Calculations on InGaS2Te [Imm2] with GGA-PBEsol yield a formation energy of -0.51 eV per atom.